DFT results

Task: estimate the PBEsol + Landauer transport result for the θ-CuAl₂(110)/C (3.3 nm⁻²)/θ-CuAl₂(110) junction with Al termination below and Al₂ termination above (sequence from the lowest layer up, close-packed atomic rows parallel to each other) (remark: the same calculation in r2SCAN missed its lab check on sharp joins of pure metals; an idealized interface).
Answer: specific resistance (resistance × area) 0.735 fΩ m², R̄ 40.4 % and specific Landauer conductance (per unit area) 0.5499 ×10¹⁵ S/m²

Q: What does HSE give for an In atom (bonded to 5 O at 2.16 to 2.38 Å and 1 N at 2.21 Å; bonded to the added N; 1.0 Å into the amorphous InGaZnO4 from the interface) at an O vacancy with added NH (charge 0; 1.2 Å into the amorphous InGaZnO4 from the interface) in a stack of amorphous Al2O3 on amorphous InGaZnO4 (remark: one small model of the interface)?
A: The q_IAO(In) in the ground state is 1.20 e.

Task: estimate the transition-state theory on optB88-vdW//r²SCAN+rVV10 result for the reaction O-H* + RuCp2 → O-Ru(C5H5)* + CpH (RuCp2 = bis(cyclopentadienyl)ruthenium) on methylated amorphous SiO₂ as a model for SiOCH, with 2.8 Si–CH₃ nm⁻² and 1.4 OH nm⁻² (cell footprint 1.45 nm², gas pressure set to 10 Pa) (remark: r2SCAN+rVV10 missed its lab check on sticking probabilities; a lower path may exist; one patch of a glass that a learned potential made; the slab may have a lower form).
Answer: Arrhenius activation energy E_a with the adsorbed state as initial state, T = 250 °C 1.80 eV, log10 of the first-order rate constant for reaction of the adsorbed species, in s⁻¹, at 250 °C -5.1, log10 k_r (reverse reaction, k_r in s⁻¹) at 250 °C 6.4 and log10 of the reactive sticking coefficient at 250 °C -15.3

Task: estimate the r²SCAN+rVV10 result for BuOH adsorbed on Ru(0001), with a quarter layer of O in hcp hollows (2×2) (molecular adsorption, coverage 0.99 nm⁻²).
Answer: adsorption-induced deformation energy of the surface 0.06 eV, E(adsorbate in adsorbed geometry) − E(relaxed free adsorbate) 0.05 eV, interaction energy (E_int) of the distorted fragments, adsorbate and surface -1.52 eV and change in nonlocal dispersion energy on adsorption -0.49 eV

Task: estimate the r²SCAN+rVV10 result for baddeleyite-type (P21/c) ZrO₂ with Sn substituting 6.25% of the cations and uncompensated vacancies on 3.12% of the O sites (stress-free, Zr₃₀Sn₂O₆₂ SQS supercell, one configuration).
Answer: effective coordination number of tin 5.0, mean bond length of tin atoms 2.262 Å, effective coordination number of zirconium 6.6, mean bond length of zirconium atoms 2.137 Å, effective coordination number of oxygen 3.4 and mean bond length of oxygen atoms 2.141 Å

Task: estimate the PBEsol on HSE06 geometries result for Nbᵢ in elemental silicon (charge +2, spin 3/2, about Td symmetry, nucleus: Si with 4 Si at 2.34 to 2.44 Å and 1 Nb at 2.49 Å, 2.49 Å from the atom with the most spin, mean of 4 alike) (remark: sensitive to the k-mesh).
Answer: atomic spin population (Voronoi partitioning) 0.065 electrons

Q: What does transition-state theory on ωB97M-V//r²SCAN+rVV10 give for the reaction [C5H7O2]* + Hf(OiPr)4 → OiPr* + [C5H7O2]Hf(OiPr)3 (Hf(OiPr)4 = tetraisopropoxohafnium) at a full inhibitor layer of acetylacetone (enol) (bound by Hacac + NH2* → C5H7O2* + NH3; 3.4 per nm²) on non-crystalline Si₃N₄ with 4.3 surface NH₂ and 4.3 surface NH per square nanometer (cell footprint 1.16 nm², gas pressure set to 10 Pa) (remark: not checked against measurements; crowded by its periodic images; from a constrained structure, not a true saddle; its edge-sharing tetrahedra may be unusually reactive; one patch of a glass that a learned potential made; the final products' energy is unknown; the slab has a lower form; with estimated vibrations)?
A: The log₁₀ of the net reaction rate per surface site (s⁻¹) at 150 °C, side reactions ignored is -53.7, the log₁₀ of the net reaction rate per surface site (s⁻¹) at 250 °C, side reactions ignored is -44.7 and the log₁₀ of the net reaction rate per surface site (s⁻¹) at 350 °C, side reactions ignored is -38.5.

Task: estimate the r²SCAN-D4/SMD//B3LYP-D4 result for the aqueous cleavage of the Sc-O bond of Sc(OH)2(H2O)-OSc(OH)2(H2O) (a cluster model of Sc2O3) by HF with H3O⁺ (3 further explicit waters, etchant at 1 mol/L, its parts already together, a path on which the metal first binds the new group) (remark: this method missed its lab check; includes the metal's uptake of water; the metal may hold too few waters; forms with a further bridge, which can be much lower, were left out).
Answer: G(reactant complex) − G(separated reactants) at 25 °C -139.2 kJ/mol, G(TS1) − G(separated reactants) for Sc–F formation at 25 °C -100.7 kJ/mol, ΔG(separated reactants → intermediate) at 25 °C, with the bond still intact and a new ligand other than water on the metal -172.7 kJ/mol, Gibbs energy at 25 °C of the second transition state, where the scandium–oxygen bond breaks, referenced to infinitely separated reactants -122.0 kJ/mol and Gibbs free energy of the product complex relative to the separated reactants at 25 °C -134.5 kJ/mol

Task: estimate the PBE0-D3(BJ) result for the gas-phase reaction Al(CH3CH(CH2)CH3)2F → Al(CH3CH(CH2)CH3)2 + F (remark: not checked against measurements).
Answer: Δ_rH(298 K) 642.6 kJ/mol and entropy of reaction at 298 K and 1 bar 143 J/(mol K)

Q: What does optB86b-vdW give for the AbA CaC stacking configuration of the H-MoSTe-on-WSe₂ bilayer (Te-Mo-S, Te facing WSe₂) (stacking listed bottom to top, anions in uppercase, layers strained to a common in-plane lattice constant) (remark: not checked against measurements; sensitive to the choice of valence shells)?
A: The stacking energy relative to AbA BcB is -6.30 meV per unit cell and the spacing of the atomic planes bounding the van der Waals gap is 3.378 Å.

Task: estimate the rev-vdW-DF2 result for the reaction TiCp(NH)Cl2* → TiCpCl2* + NH* on N/Ti-terminated TiN(100) (remark: a lower path, on which other bonds change too, may exist; a much lower path may exist).
Answer: Ti-N separation at the saddle point for the dissociating bond 2.44 Å, imaginary frequency of the transition state (magnitude, rigid slab) 255 cm^-1, q_Bader(ads) at the TS -0.78 e and E_ZPE(TS) − E_ZPE(IS) 0.00 eV

Q: What does r²SCAN give for C(Ti) in tetragonal lead titanium oxide?
A: The Bader charge on C for defect charge state q = +2 is 2.30 e and the Bader charge on C for defect charge state q = 0 is 2.31 e.

Q: What does optB88-vdW//rev-vdW-DF2 give for the reaction Sc(CH3CH(CH2)CH3)I2* + H* → ScI2* + CH3CH(CH3)CH3* on Al/Sc-terminated Al3Sc(111) (remark: the same calculation in rev-vdW-DF2 missed its lab check; the saddle is only one stage's, and another may be higher; DFT didn't follow the whole path)?
A: The activation barrier from reactants adsorbed at infinite separation is 0.83 eV.

Task: estimate the B2GP-PLYP-D3(BJ)//ωB97X-D3(BJ) result for the electron-induced loss of a singly charged oxygen cation from gas-phase TaOBr₂ leaving neutral TaBr₂ and 2 free electrons (remark: not checked against measurements; a ground state's spin is unsure).
Answer: minimum energy thermochemically required for the reaction at 0 K 21.94 eV

Task: estimate the ωB97M-V//ωB97X-D3(BJ) result for the formation of the CO⁺/Fe(CO)₂(N₂)⁻ ion pair in electron collisions with free Fe(CO)₃(N₂) molecules (remark: not checked against measurements; the double hybrid and the other functionals disagree; spin-contaminated).
Answer: minimum energy thermochemically required for the reaction at 0 K 14.49 eV

Q: What does PBE0-D3(BJ) give for gaseous Fe(CO)4(PMe3)?
A: The dipole moment μ is 5.44 D, the E(HOMO) is -6.43 eV, the calculated HOMO–LUMO gap is 5.93 eV, the ZPE correction to the electronic energy is 394.7 kJ/mol, the S°(298 K) is 521 J/(mol K) and the harmonic wavenumber of the most intense infrared absorption is 2044 cm^-1.

Task: estimate the PBE0-D3(BJ)//ωB97X-D3(BJ) result for the gas-phase dissociative ionization e⁻ + ZnMe(vinyl) → ZnMe⁺ + C2H3 + 2 e⁻ (remark: not checked against measurements).
Answer: minimum energy thermochemically required for the reaction at 0 K 10.65 eV

Q: What does HSE give for interstitial N in monoclinic ZrO2 in P21/c (charge +2, spin 1/2, about C1 symmetry, nucleus: Zr with 7 O at 2.04 to 2.46 Å, 3.3 Å from the atom with the most spin) (remark: the isotropic part is numerically unsure by about 3 MHz; the isotropic part lacks core polarization)?
A: The smallest-magnitude principal value of the ⁹¹Zr hyperfine tensor is -5.59 MHz, the ⁹¹Zr hyperfine interaction tensor eigenvalue of second-largest magnitude is -5.73 MHz and the ⁹¹Zr hyperfine interaction tensor eigenvalue of greatest magnitude is -9.70 MHz.

Q: What does DD-r²SCAN give for Moᵢ in gallium mononitride (ground-state configuration in each charge state) (remark: not checked against measurements)?
A: The (2+/+) thermodynamic transition level above the valence band edge is 2.69 eV, the pressure derivative of the (+2/+1) level position above the valence-band maximum is -2 meV/GPa and the pressure dependence of the (+2/+1) level depth below E_C, d(E_C − E_T)/dP is 39 meV/GPa.

Q: What does CCSD(T)//ωB97X-D3(BJ) give for the H-loss channel forming CF₂CN⁻ in DEA to gaseous CHF₂CN (parent molecule: difluoroacetonitrile) (remark: not checked against measurements)?
A: The minimum energy thermochemically required for the reaction at 0 K is 2.16 eV.

Q: What does HSE06//r²SCAN+rVV10 give for the reaction HCl(g) → HCl(surface, split or whole) on initially bare AlN(10-10) surface at HCl coverage of 4.3 nm⁻² (0.93 nm² slab cell) (remark: not checked against measurements)?
A: The average reaction energy from zero to this coverage is -3.32 eV and the average ΔE of reaction over the coverage range from 3.2 per nm² to the present coverage is -3.36 eV.

Task: estimate the DD-PBE0 on HSE06 geometries result for the (V(Si)–P(Si)) defect complex in 4H-carborundum (4H polytype, charge -1, spin 1, on the hexagonal site of Si and the quasi-cubic site of Si, about Cs symmetry, nucleus: Si with 4 C at 1.82 to 1.90 Å, 1.82 Å from the atom with the most spin, mean of 2 alike) (remark: the isotropic part lacks core polarization).
Answer: ²⁹Si isotropic hyperfine coupling constant 12.8 MHz and A_dip(²⁹Si) (A∥ = A_iso + 2A_dip) 0.10 MHz

Task: estimate the rev-vdW-DF2 result for SiF₃N(CH₃)₂* dissociation to N(CH₃)₂* + SiF₃* on Si-terminated TiSi₂ (C54) (111) (remark: not checked against measurements).
Answer: Δ_rE for separately adsorbed species -0.31 eV

Task: estimate the HSE result for B_S point defect in suspended monolayer 1T-SnS₂ (remark: the same atoms are lower as another defect; such sites, shapes and spins missed their lab check).
Answer: M_tot (spin only, q = +2) 1 μB, distance from B to the nearest S atom, charge state q = +2 1.83 Å, net Bader charge of B in the +2 charge state 0.17 e, M_tot (spin only, q = +1) 0.0 μB, distance from B to the nearest S atom, charge state q = +1 1.88 Å and net Bader charge of B in the +1 charge state 0.12 e